amorphous gallium-zinc oxide (5:1 Ga:Zn), Ga atom (neighbours O at 1.84, 1.84 and 1.87 Å; nearest metal Ga at 2.69 Å; 3.18 Å from the defect) with the most spin in its sphere at an O vacancy holding one H (charge 0; as H on metal; the missing O was bonded to 3 Ga; nearest metals Ga at 1.5 Å, Ga at 2.9 Å, Ga at 3.1 Å, Ga at 3.2 Å and Ga at 3.3 Å) by DFT (r2SCAN) (remark: a learned potential made the glass; this form is never the stable one in HSE06) -> s-orbital spin population in the atom's PAW sphere 0.083 electrons, α minus β p-electron population in the atom's PAW sphere 0.098 electrons, d-projected spin population within the atomic PAW sphere 0.019 electrons
amorphous In-Ga-Zn-O (In:Ga:Zn = 1:1:2), O atom (neighbours Zn at 2.02 Å (which has 4 O), Zn at 2.05 Å (4 O), Zn at 2.07 Å (5 O), In at 2.11 Å (5 O); 2.41 Å from the defect) at an O vacancy with one H 4.0 Å away (charge 0; as H on metal; the missing O was bonded to 2 In and 2 Zn; the metals nearest to the vacant site are Ga at 1.8 Å, In at 2.0 Å, Zn at 2.1 Å, Zn at 2.8 Å and Zn at 3.3 Å) by LAK on r2SCAN geometries (remark: a learned potential made the glass; this form is never the stable one in HSE06) -> s-orbital spin population in the atom's PAW sphere 0.003 electrons, α minus β p-electron population in the atom's PAW sphere 0.050 electrons
amorphous In-Ga-Zn-O (In:Ga:Zn = 2:3:1), Ga atom (neighbours O at 1.82, 1.87 and 1.89 Å; nearest metal Zn at 2.79 Å; 2.0 Å from the defect) with the most spin in its sphere at an O vacancy (charge +1; the missing O was bonded to 1 In and 2 Ga; nearest metals In at 1.4 Å, Ga at 2.0 Å, Ga at 2.4 Å, In at 3.3 Å and Zn at 3.5 Å) by DFT (r2SCAN) (remark: a learned potential made the glass; this form is never the stable one in HSE06) -> s-orbital spin population in the atom's PAW sphere 0.070 electrons, α minus β p-electron population in the atom's PAW sphere 0.091 electrons, d-projected spin population within the atomic PAW sphere 0.009 electrons
amorphous In-Ga oxide (In:Ga = 1:5), O atom (neighbours Ga at 1.82 Å (which has 3 O), Ga at 1.87 Å (4 O), Ga at 1.91 Å (5 O); 3.06 Å from the defect) at an O vacancy holding one H (charge 0; as H on metal; the missing O was bonded to 1 In and 2 Ga; nearest metals Ga at 1.8 Å, Ga at 2.2 Å, In at 2.2 Å, Ga at 2.9 Å and Ga at 3.3 Å) by HSE06 on r2SCAN geometries (remark: a learned potential made the glass; it may ionize in a larger cell; this form is never the stable one in HSE06) -> s-orbital spin population in the atom's PAW sphere 0.007 electrons, α minus β p-electron population in the atom's PAW sphere 0.036 electrons
amorphous In-Ga-Zn-O (In:Ga:Zn = 1:1:4), In atom (neighbours O at 2.06, 2.08 and 2.08 Å; nearest metal In at 3.27 Å; 2.82 Å from the defect) with the most spin in its sphere at an O vacancy holding one H (charge 0; as H on metal; the missing O was bonded to 1 Ga and 2 Zn; nearest metals Ga at 1.9 Å, Zn at 2.0 Å, Zn at 2.3 Å, In at 2.8 Å and Zn at 3.5 Å) by LAK on r2SCAN geometries (remark: a learned potential made the glass; it may ionize in a larger cell; this form is never the stable one in HSE06) -> s-orbital spin population in the atom's PAW sphere 0.158 electrons, α minus β p-electron population in the atom's PAW sphere 0.088 electrons, d-projected spin population within the atomic PAW sphere -0.002 electrons
amorphous In-Ga-Zn-O (In:Ga:Zn = 1:3:6), Ga atom (neighbours O at 1.87, 1.89, 1.93, 1.99 and 2.01 Å; nearest metal Zn at 2.80 Å; 3.84 Å from the defect) at an O vacancy holding one H (charge 0; as H on metal; the missing O was bonded to 2 Ga and 1 Zn; nearest metals Ga at 1.7 Å, Zn at 2.0 Å, Ga at 2.3 Å, Zn at 3.2 Å and Ga at 3.3 Å) by DFT (r2SCAN) (remark: a learned potential made the glass; this form is never the stable one in HSE06) -> s-orbital spin population in the atom's PAW sphere 0.004 electrons, α minus β p-electron population in the atom's PAW sphere 0.004 electrons, d-projected spin population within the atomic PAW sphere 0.001 electrons
amorphous In-Ga-Zn oxide (In:Ga:Zn = 3:1:1), In atom (neighbours O at 2.10, 2.10, 2.12, 2.22 and 2.26 Å; nearest metal Zn at 3.04 Å; 5.07 Å from the defect) at an O vacancy with one H 2.9 Å away (charge 0; as H on metal; the missing O was bonded to 2 In, 1 Ga and 1 Zn; the metals nearest to the vacant site are Ga at 1.6 Å, In at 2.2 Å, In at 2.3 Å, Zn at 2.4 Å and Ga at 3.2 Å) by DFT (r2SCAN) (remark: a learned potential made the glass; the structure isn't a minimum in HSE06; it may ionize in a larger cell; this form is never the stable one in HSE06) -> s-orbital spin population in the atom's PAW sphere 0.002 electrons, α minus β p-electron population in the atom's PAW sphere 0.000 electrons, d-projected spin population within the atomic PAW sphere 0.000 electrons
Ga$_{2}$O$_{3}$ in the amorphous state, Ga atom (neighbours O at 1.81, 1.85, 1.86 and 1.86 Å; nearest metal Ga at 2.76 Å; 4.61 Å from the defect) at an O vacancy holding one H (charge 0; as H on metal; the missing O was bonded to 3 Ga; nearest metals Ga at 1.7 Å, Ga at 2.5 Å, Ga at 2.7 Å, Ga at 3.2 Å and Ga at 3.7 Å) by DFT (r2SCAN) (remark: a learned potential made the glass; this form is never the stable one in HSE06) -> s-orbital spin population in the atom's PAW sphere 0.002 electrons, α minus β p-electron population in the atom's PAW sphere 0.002 electrons, d-projected spin population within the atomic PAW sphere 0.001 electrons
amorphous indium-zinc oxide (1:3 In:Zn), O atom (neighbours Zn at 1.91 Å (which has 4 O), Zn at 1.96 Å (4 O), In at 2.07 Å (4 O); 4.51 Å from the defect) at an O vacancy holding one H (charge 0; as H on metal; the missing O was bonded to 2 In and 2 Zn; nearest metals In at 2.0 Å, Zn at 2.1 Å, Zn at 2.3 Å, In at 2.6 Å and Zn at 2.7 Å) by LAK on r2SCAN geometries (remark: a learned potential made the glass; it may ionize in a larger cell; this form is never the stable one in HSE06) -> s-orbital spin population in the atom's PAW sphere 0.006 electrons, α minus β p-electron population in the atom's PAW sphere 0.063 electrons
low-density a-InGaZnO$_{4}$ (ρ = 4.75 g/cm³), In atom (neighbours O at 2.05, 2.11, 2.13, 2.14 and 2.23 Å; nearest metal Zn at 2.94 Å; 4.37 Å from the defect) at an O vacancy holding one H (charge 0; as H on metal; the missing O was bonded to 2 In, 1 Ga and 1 Zn; nearest metals In at 1.9 Å, In at 2.5 Å, Zn at 2.6 Å, Ga at 2.9 Å and Zn at 3.4 Å) by LAK on r2SCAN geometries (remark: a learned potential made the glass; it may ionize in a larger cell; this form is never the stable one in HSE06) -> s-orbital spin population in the atom's PAW sphere 0.004 electrons, α minus β p-electron population in the atom's PAW sphere -0.002 electrons, d-projected spin population within the atomic PAW sphere 0.000 electrons
amorphous Ga-Zn oxide (Ga:Zn = 1:2), Ga atom (neighbours O at 1.81, 1.88 and 1.90 Å; nearest metal Zn at 2.55 Å; 2.13 Å from the defect) with the most spin in its sphere at an O vacancy holding one H (charge 0; as H on metal; the missing O was bonded to 2 Ga and 1 Zn; nearest metals Zn at 1.6 Å, Ga at 1.9 Å, Ga at 2.1 Å, Zn at 3.1 Å and Zn at 3.5 Å) by DFT (r2SCAN) (remark: a learned potential made the glass; this form is never the stable one in HSE06) -> s-orbital spin population in the atom's PAW sphere 0.105 electrons, α minus β p-electron population in the atom's PAW sphere 0.122 electrons, d-projected spin population within the atomic PAW sphere 0.013 electrons
amorphous In-Ga-Zn-O (In:Ga:Zn = 4:1:1), O atom (neighbours In at 2.04 Å (which has 5 O), In at 2.13 Å (5 O), In at 2.30 Å (6 O); 3.77 Å from the defect) at an O vacancy holding one H (charge 0; as H on metal; the missing O was bonded to 3 In; nearest metals Ga at 2.0 Å, In at 2.3 Å, In at 2.3 Å, In at 2.6 Å and In at 3.7 Å) by HSE06 on r2SCAN geometries (remark: a learned potential made the glass; the structure isn't a minimum in HSE06; it may ionize in a larger cell; this form is never the stable one in HSE06) -> s-orbital spin population in the atom's PAW sphere 0.007 electrons, α minus β p-electron population in the atom's PAW sphere 0.070 electrons
amorphous gallium-zinc oxide (1:5 Ga:Zn), Zn atom (neighbours O at 1.89, 1.96 and 2.09 Å; H at 1.69 Å; nearest metal Zn at 2.71 Å; 1.69 Å from the defect) at an O vacancy holding one H (charge 0; as H on metal; the missing O was bonded to 1 Ga and 2 Zn; nearest metals Ga at 1.8 Å, Zn at 1.9 Å, Zn at 1.9 Å, Zn at 3.2 Å and Zn at 3.3 Å) by LAK on r2SCAN geometries (remark: a learned potential made the glass; it may ionize in a larger cell; this form is never the stable one in HSE06) -> s-orbital spin population in the atom's PAW sphere 0.002 electrons, α minus β p-electron population in the atom's PAW sphere 0.006 electrons, d-projected spin population within the atomic PAW sphere 0.009 electrons
amorphous indium-zinc oxide (5:1 In:Zn), H atom (neighbours Zn at 1.79 Å (which has 4 O), In at 2.03 Å (4 O); nearest O at 2.67 and 2.70 Å) at an O vacancy with one H 2.6 Å away (charge 0; as H on metal; the missing O was bonded to 3 In; the metals nearest to the vacant site are In at 2.0 Å, In at 2.1 Å, In at 2.3 Å, Zn at 3.3 Å and Zn at 3.3 Å) by HSE06 on r2SCAN geometries (remark: a learned potential made the glass; it may ionize in a larger cell; this form is never the stable one in HSE06) -> s-orbital spin population in the atom's PAW sphere 0.008 electrons
amorphous In-Ga-Zn-O (In:Ga:Zn = 10:1:1), O atom (neighbours Ga at 1.93 Å (which has 4 O), In at 2.10 Å (4 O), In at 2.26 Å (5 O), In at 2.29 Å (4 O); 5.27 Å from the defect) at an O vacancy holding one H (charge 0; as H on metal; the missing O was bonded to 2 In and 1 Ga; nearest metals Ga at 2.1 Å, In at 2.4 Å, In at 2.8 Å, In at 3.2 Å and In at 3.5 Å) by LAK on r2SCAN geometries (remark: a learned potential made the glass; it may ionize in a larger cell; this form is never the stable one in HSE06) -> s-orbital spin population in the atom's PAW sphere 0.010 electrons, α minus β p-electron population in the atom's PAW sphere 0.053 electrons
amorphous gallium-zinc oxide (2:1 Ga:Zn), Ga atom (neighbours O at 1.86, 1.86 and 1.92 Å; nearest metal Zn at 2.69 Å; 3.05 Å from the defect) with the most spin in its sphere at an O vacancy holding one H (charge 0; as H on metal; the missing O was bonded to 3 Ga; nearest metals Ga at 2.2 Å, Ga at 2.3 Å, Ga at 2.4 Å, Ga at 2.7 Å and Zn at 3.0 Å) by LAK on r2SCAN geometries (remark: a learned potential made the glass; this form is never the stable one in HSE06) -> s-orbital spin population in the atom's PAW sphere 0.155 electrons, α minus β p-electron population in the atom's PAW sphere 0.116 electrons, d-projected spin population within the atomic PAW sphere 0.000 electrons
amorphous gallium-zinc oxide (1:1 Ga:Zn), Ga atom (neighbours O at 1.82, 1.93 and 1.95 Å; nearest metal Ga at 2.87 Å; 1.9 Å from the defect) with the most spin in its sphere at an O vacancy holding one H (charge 0; as H on metal; the missing O was bonded to 1 Ga and 3 Zn; nearest metals Zn at 1.8 Å, Zn at 1.9 Å, Ga at 1.9 Å, Ga at 2.9 Å and Zn at 3.0 Å) by LAK on r2SCAN geometries (remark: a learned potential made the glass; it may ionize in a larger cell; this form is never the stable one in HSE06) -> s-orbital spin population in the atom's PAW sphere 0.196 electrons, α minus β p-electron population in the atom's PAW sphere 0.117 electrons, d-projected spin population within the atomic PAW sphere -0.001 electrons
amorphous indium-zinc oxide (2:1 In:Zn), In atom (neighbours O at 2.08, 2.14, 2.14, 2.19, 2.26 and 2.33 Å; nearest metal Zn at 3.04 Å; 3.87 Å from the defect) at an O vacancy with one H 3.1 Å away (charge 0; as H on metal; the missing O was bonded to 3 In and 1 Zn; the metals nearest to the vacant site are In at 1.8 Å, In at 2.2 Å, In at 2.2 Å, In at 3.4 Å and In at 3.5 Å) by HSE06 on r2SCAN geometries (remark: a learned potential made the glass; the structure isn't a minimum in HSE06; this form is never the stable one in HSE06) -> s-orbital spin population in the atom's PAW sphere -0.001 electrons, α minus β p-electron population in the atom's PAW sphere -0.001 electrons, d-projected spin population within the atomic PAW sphere 0.000 electrons
amorphous In-Ga-Zn oxide (In:Ga:Zn = 1:3:2), Zn atom (neighbours O at 1.88, 1.92 and 1.93 Å; nearest metal Zn at 2.80 Å; 2.32 Å from the defect) at an O vacancy with one H 4.2 Å away (charge 0; as H on metal; the missing O was bonded to 2 In and 1 Ga; the metals nearest to the vacant site are Ga at 1.9 Å, Zn at 1.9 Å, Zn at 2.3 Å, In at 3.1 Å and Ga at 3.8 Å) by LAK on r2SCAN geometries (remark: a learned potential made the glass; this form is never the stable one in HSE06) -> s-orbital spin population in the atom's PAW sphere 0.002 electrons, α minus β p-electron population in the atom's PAW sphere 0.007 electrons, d-projected spin population within the atomic PAW sphere 0.008 electrons
amorphous In-Ga-Zn-O (In:Ga:Zn = 3:2:1), H atom (neighbours Ga at 1.76 Å (which has 4 O), In at 1.84 Å (5 O); nearest O at 2.30 and 2.33 Å) at an O vacancy with one H 3.4 Å away (charge 0; as H on metal; the missing O was bonded to 2 In and 2 Ga; the metals nearest to the vacant site are Ga at 1.9 Å, In at 2.0 Å, Zn at 2.2 Å, Ga at 2.9 Å and Zn at 3.7 Å) by DFT (r2SCAN) (remark: a learned potential made the glass; this form is never the stable one in HSE06) -> s-orbital spin population in the atom's PAW sphere 0.007 electrons
amorphous In-Zn oxide (In:Zn = 1:5), Zn atom (neighbours O at 1.95, 1.97, 2.06 and 2.16 Å; nearest metal Zn at 2.55 Å; 3.5 Å from the defect) at an O vacancy holding one H (charge 0; as H on metal; the missing O was bonded to 1 In and 3 Zn; nearest metals Zn at 1.7 Å, Zn at 2.0 Å, Zn at 2.2 Å, In at 2.7 Å and Zn at 3.2 Å) by HSE06 on r2SCAN geometries (remark: a learned potential made the glass) -> s-orbital spin population in the atom's PAW sphere 0.007 electrons, α minus β p-electron population in the atom's PAW sphere 0.011 electrons, d-projected spin population within the atomic PAW sphere 0.015 electrons
amorphous In-Ga-Zn-O (In:Ga:Zn = 2:1:1), O atom (neighbours Zn at 2.01 Å (which has 4 O), In at 2.16 Å (5 O), In at 2.23 Å (5 O), In at 2.31 Å (6 O); 2.75 Å from the defect) at an O vacancy with one H 2.3 Å away (charge 0; as H on metal; the missing O was bonded to 4 In; the metals nearest to the vacant site are In at 1.9 Å, In at 2.3 Å, In at 2.6 Å, In at 2.8 Å and In at 3.5 Å) by DFT (r2SCAN) (remark: a learned potential made the glass; this form is never the stable one in HSE06) -> s-orbital spin population in the atom's PAW sphere 0.004 electrons, α minus β p-electron population in the atom's PAW sphere 0.027 electrons
amorphous In-Ga-Zn-O (In:Ga:Zn = 2:1:3), In atom (neighbours O at 2.09, 2.14, 2.18, 2.23 and 2.24 Å; nearest metal Zn at 2.96 Å; 5.12 Å from the defect) at an O vacancy with one H 3.5 Å away (charge 0; as H on metal; the missing O was bonded to 1 Ga and 3 Zn; the metals nearest to the vacant site are Zn at 1.6 Å, Zn at 2.0 Å, Zn at 2.0 Å, Zn at 2.2 Å and Zn at 3.2 Å) by LAK on r2SCAN geometries (remark: a learned potential made the glass; this form is never the stable one in HSE06) -> s-orbital spin population in the atom's PAW sphere 0.003 electrons, α minus β p-electron population in the atom's PAW sphere 0.001 electrons, d-projected spin population within the atomic PAW sphere 0.000 electrons
amorphous indium-gallium oxide (3:1 In:Ga), In atom (neighbours O at 2.14, 2.14, 2.16, 2.21, 2.22 and 2.25 Å; nearest metal In at 2.99 Å; 2.77 Å from the defect) at an O vacancy with one H 3.9 Å away (charge 0; as H on metal; the missing O was bonded to 1 In and 2 Ga; the metals nearest to the vacant site are Ga at 1.4 Å, In at 2.2 Å, In at 2.5 Å, In at 2.6 Å and In at 3.6 Å) by DFT (r2SCAN) (remark: a learned potential made the glass; this form is never the stable one in HSE06) -> s-orbital spin population in the atom's PAW sphere 0.002 electrons, α minus β p-electron population in the atom's PAW sphere 0.002 electrons, d-projected spin population within the atomic PAW sphere 0.002 electrons
amorphous In-Ga-Zn-O (In:Ga:Zn = 2:1:2), In atom (neighbours O at 2.12, 2.13, 2.14, 2.17 and 2.17 Å; nearest metal Zn at 2.97 Å; 5.96 Å from the defect) at an O vacancy holding one H (charge 0; as H on metal; the missing O was bonded to 1 In and 3 Zn; nearest metals Zn at 1.8 Å, Zn at 2.3 Å, Zn at 2.3 Å, In at 3.1 Å and Zn at 3.6 Å) by HSE06 on r2SCAN geometries (remark: a learned potential made the glass; this form is never the stable one in HSE06) -> s-orbital spin population in the atom's PAW sphere 0.003 electrons, α minus β p-electron population in the atom's PAW sphere 0.002 electrons, d-projected spin population within the atomic PAW sphere 0.001 electrons
amorphous indium-zinc oxide (1:2 In:Zn), H atom (neighbours Zn at 1.63 Å (which has 3 O), Zn at 1.75 Å (3 O); nearest O at 2.62 and 2.75 Å) at an O vacancy holding one H (charge 0; as H on metal; the missing O was bonded to 1 In and 3 Zn; nearest metals Zn at 2.0 Å, Zn at 2.3 Å, Zn at 2.3 Å, In at 2.4 Å and Zn at 2.7 Å) by LAK on r2SCAN geometries (remark: a learned potential made the glass; it may ionize in a larger cell; this form is never the stable one in HSE06) -> s-orbital spin population in the atom's PAW sphere 0.007 electrons
amorphous indium-zinc oxide (1:1 In:Zn), In atom (neighbours O at 2.07, 2.08, 2.12, 2.14 and 2.18 Å; nearest metal Zn at 3.00 Å; 4.43 Å from the defect) at an O vacancy holding one H (charge 0; as H on metal; the missing O was bonded to 2 In and 1 Zn; nearest metals Zn at 1.9 Å, In at 2.1 Å, In at 2.9 Å, In at 3.2 Å and In at 3.4 Å) by LAK on r2SCAN geometries (remark: a learned potential made the glass; it may ionize in a larger cell; this form is never the stable one in HSE06) -> s-orbital spin population in the atom's PAW sphere 0.004 electrons, α minus β p-electron population in the atom's PAW sphere 0.003 electrons, d-projected spin population within the atomic PAW sphere 0.001 electrons
amorphous indium-gallium oxide (2:1 In:Ga), In atom (neighbours O at 2.07, 2.12, 2.15, 2.24 and 2.36 Å; nearest metal Ga at 2.97 Å; 2.45 Å from the defect) at an O vacancy holding one H (charge 0; as H on metal; the missing O was bonded to 2 In and 2 Ga; nearest metals In at 1.8 Å, Ga at 2.1 Å, In at 2.5 Å, Ga at 2.9 Å and In at 3.0 Å) by HSE06 on r2SCAN geometries (remark: a learned potential made the glass; it may ionize in a larger cell; this form is never the stable one in HSE06) -> s-orbital spin population in the atom's PAW sphere 0.041 electrons, α minus β p-electron population in the atom's PAW sphere 0.045 electrons, d-projected spin population within the atomic PAW sphere 0.013 electrons
amorphous In-Ga-Zn oxide (In:Ga:Zn = 1:2:1), O atom (neighbours Ga at 1.92 Å (which has 4 O), Ga at 1.94 Å (4 O), In at 2.34 Å (5 O), In at 2.38 Å (6 O); 3.14 Å from the defect) at an O vacancy with two H 2.4 and 2.7 Å away (charge +1; as H2; the missing O was bonded to 1 In, 1 Ga and 1 Zn; the metals nearest to the vacant site are Ga at 2.0 Å, Zn at 2.0 Å, In at 2.9 Å, Ga at 3.1 Å and Ga at 3.2 Å) by LAK on r2SCAN geometries (remark: a learned potential made the glass; this form is never the stable one in HSE06) -> s-orbital spin population in the atom's PAW sphere 0.004 electrons, α minus β p-electron population in the atom's PAW sphere 0.047 electrons
In$_{2}$O$_{3}$ in the amorphous state, O atom (neighbours In at 2.10 Å (which has 4 O), In at 2.14 Å (6 O), In at 2.17 Å (5 O), In at 2.52 Å (6 O); 2.51 Å from the defect) at an O vacancy with one H 3.3 Å away (charge 0; as H on metal; the missing O was bonded to 3 In; the metals nearest to the vacant site are In at 1.6 Å, In at 2.1 Å, In at 2.4 Å, In at 3.1 Å and In at 3.8 Å) by LAK on r2SCAN geometries (remark: a learned potential made the glass; this form is never the stable one in HSE06) -> s-orbital spin population in the atom's PAW sphere 0.007 electrons, α minus β p-electron population in the atom's PAW sphere 0.060 electrons